Calculations on the reactant complex of the gas-phase insertion MoH2Cp2 + SiCl2 → MoH(SiHCl2)Cp2 (singlet state) with PBE0-D3(BJ)//ωB97X-D3(BJ) (remark: not checked against measurements) yield a H − H(separated reactants) at 298 K of -80.3 kJ/mol.
Calculations on the reactant complex of the gas-phase oxidative addition Ir(C2H4)(acac) + HCl → IrH(C2H4)(acac)Cl (singlet; acac: acetylacetonate) with ωB97M-V//ωB97X-D3(BJ) (remark: not checked against measurements) yield a H − H(separated reactants) at 298 K of -91.4 kJ/mol.
Calculations on the reactant complex of the gas-phase oxidative addition Ir(acac) + CH3OH → IrH(CH3O)(acac) (singlet; acac: acetylacetonate) with ωB97M-V//ωB97X-D3(BJ) (remark: not checked against measurements) yield a H − H(separated reactants) at 298 K of -119.4 kJ/mol.
With PW6B95-D3(BJ)//ωB97X-D3(BJ), we obtain for the product complex of the gas-phase ligand exchange ScCl3 + AlI3 → ScCl2I + AlClI2 (singlet) (remark: not checked against measurements) a H − H(separated reactants) at 298 K of -156.8 kJ/mol.
With ωB97M-V//ωB97X-D3(BJ), we obtain for the entrance-channel complex of the gas-phase Al(CH3)2Cl + CH3 → Al(CH3)2 + CH3Cl abstraction (spin multiplicity 2) (remark: not checked against measurements) a H − H(separated reactants) at 298 K of -28.0 kJ/mol.
Calculations on an intermediate of the gas-phase ligand exchange Cu(P(CH3)3)Cp + AlH3 → CuH(P(CH3)3) + AlH2Cp (spin multiplicity 1, containing both the breaking and the forming bonds) with r2SCAN-D4//ωB97X-D3(BJ) (remark: not checked against measurements) yield a H − H(separated reactants) at 298 K of -112.5 kJ/mol.
Calculations on the reactant complex (RC) of the protolysis RhCl(PF3)2(g) + HI(g) → RhI(PF3)2(g) + HCl(g) (singlet state) with r2SCAN-D4//ωB97X-D3(BJ) (remark: not checked against measurements) yield a H − H(separated reactants) at 298 K of -75.5 kJ/mol.
With ωB97M-V//ωB97X-D3(BJ), we obtain for the reactant complex of the gas-phase reaction Al(CH3)3 + cyclo[OSiH2OSiH2] → Al(OSiH2OSiH2CH3)(CH3)2 (singlet; second reactant: a molecular model of a siloxane ring of two Si; surface modeled: silica) (remark: not checked against measurements) a H − H(separated reactants) at 298 K of -79.5 kJ/mol.
With r2SCAN-D4//ωB97X-D3(BJ), we obtain for the pre-reaction complex in the gas-phase reaction of MoCl5 with Si(OOH)(OSiH3)3 to give Mo(OOSi(OSiH3)3)Cl4 and HCl (doublet; second reactant: a molecular model of a hydroperoxide; surface modeled: silica) (remark: not checked against measurements) a H − H(separated reactants) at 298 K of -70.6 kJ/mol.
Calculations on the product complex of the gas-phase abstraction TiF4 + SiCl3 → TiF3 + SiCl3F (doublet) with r2SCAN-D4//ωB97X-D3(BJ) (remark: not checked against measurements) yield a H − H(separated reactants) at 298 K of -64.0 kJ/mol.
With PW6B95-D3(BJ)//ωB97X-D3(BJ), we obtain for the entrance-channel complex of the gas-phase Co(CO)3 + HI → CoHI(CO)3 oxidative addition (spin multiplicity 2) (remark: not checked against measurements) a H − H(separated reactants) at 298 K of -31.4 kJ/mol.
Calculations on the reactant complex of the gas-phase ligand exchange WH2Cp2 + Al(CH3)3 → WH2(CH3)Cp + Al(CH3)2Cp (singlet state) with PW6B95-D3(BJ)//ωB97X-D3(BJ) (remark: not checked against measurements) yield a H − H(separated reactants) at 298 K of -77.8 kJ/mol.
Calculations on the pre-reaction complex of the gas-phase protolysis AlCl3 + HN(CH3)2 → Al(N(CH3)2)Cl2 + HCl (singlet state) with r2SCAN-D4//ωB97X-D3(BJ) (remark: not checked against measurements) yield a H − H(separated reactants) at 298 K of -180.5 kJ/mol.
Calculations on the reactant complex of the gas-phase ligand exchange Nb(N(CH3)2)5 + AlH3 → NbH(N(CH3)2)4 + AlH2(N(CH3)2) (singlet) with ωB97M-V//ωB97X-D3(BJ) (remark: not checked against measurements) yield a H − H(separated reactants) at 298 K of -115.7 kJ/mol.
With ωB97M-V//ωB97X-D3(BJ) (ωB97X-V for some structures), we obtain for the reactant complex of the gas-phase oxidative addition MoCp(CO)(NO) + HI → MoHCpI(CO)(NO) (singlet state) (remark: not checked against measurements) a H − H(separated reactants) at 298 K of -94.1 kJ/mol.
With PBE0-D3(BJ)//ωB97X-D3(BJ), we obtain for an intermediate in the gas-phase ligand metathesis AlH(CH3)2 + AlCl3 → AlH(CH3)Cl + Al(CH3)Cl2 (spin multiplicity 1, containing both the breaking and the forming bonds) (remark: not checked against measurements) a H − H(separated reactants) at 298 K of -127.1 kJ/mol.
Calculations on the product complex of the gas-phase ligand exchange Cu(iPr-amd) + Zn(C2H5)2 → Cu(C2H5) + Zn(iPr-amd)(C2H5) (singlet; iPr-amd: N,N'-diisopropylacetamidinate) with PW6B95-D3(BJ)//ωB97X-D3(BJ) (remark: not checked against measurements) yield a H − H(separated reactants) at 298 K of -183.0 kJ/mol.
With r2SCAN-D4//ωB97X-D3(BJ), we obtain for the product-side complex on the gas-phase silylation pathway from WOF4 + Si2H6 to WO(SiH3)F3 + SiH3F (singlet state) (remark: not checked against measurements) a H − H(separated reactants) at 298 K of -9.1 kJ/mol.
Calculations on the reactant complex of the gas-phase reaction Si(CH3)3(N(CH3)2) + C6H5OH → Si(CH3)3(OC6H5) + HN(CH3)2 (singlet; second reactant: a molecular model of a phenolic hydroxyl; surface modeled: an oxidised carbon mask, or a resist) with PBE0-D3(BJ)//ωB97X-D3(BJ) (remark: not checked against measurements) yield a H − H(separated reactants) at 298 K of -41.5 kJ/mol.
With ωB97M-V//ωB97X-D3(BJ), we obtain for the reactant complex of the gas-phase reaction MoH2Cp2 + SiF(OSiH3)3 → MoHCp2F + SiH(OSiH3)3 (singlet; second reactant: a molecular model of a fluoride; surface modeled: silica) (remark: not checked against measurements) a H − H(separated reactants) at 298 K of -36.9 kJ/mol.
Calculations on the reactant complex of the gas-phase ligand exchange RuOF4 + SiH3N(CH3)2 → RuO(N(CH3)2)F3 + SiH3F (singlet) with r2SCAN-D4//ωB97X-D3(BJ) (remark: not checked against measurements) yield a H − H(separated reactants) at 298 K of -104.5 kJ/mol.
Calculations on the product complex of the gas-phase ligand exchange PtCl2(CO)2 + Al(CH3)3 → Pt(CH3)Cl(CO)2 + Al(CH3)2Cl (singlet) with PW6B95-D3(BJ)//ωB97X-D3(BJ) (remark: not checked against measurements) yield a H − H(separated reactants) at 298 K of -182.0 kJ/mol.
Calculations on an intermediate in the gas-phase ligand metathesis MoI4 + BH3 → MoHI3 + BH2I (S = 1, with both the original and the newly formed bonds) with PW6B95-D3(BJ)//ωB97X-D3(BJ) (ωB97X-V for some structures) (remark: not checked against measurements) yield a H − H(separated reactants) at 298 K of -87.3 kJ/mol.
With PBE0-D3(BJ)//ωB97X-D3(BJ), we obtain for the pre-reactive complex in the gas-phase insertion reaction of MoCl4 with SiF2 to give Mo(SiClF2)Cl3 (triplet multiplicity) (remark: not checked against measurements) a H − H(separated reactants) at 298 K of -26.2 kJ/mol.